DFT results

[rev-vdW-DF2] decomposition of surface-bound CH3CN to surface-bound CH2CN and hydrogen adatom on Ni(111): length of the breaking C-H bond in the transition state = 1.60 angstrom, absolute value of the transition-state imaginary frequency, frozen slab = 1023 cm⁻¹, q_Bader(ads) at the TS = -0.71 e, ZPE(TS) − ZPE(reactant state) = -0.17 eV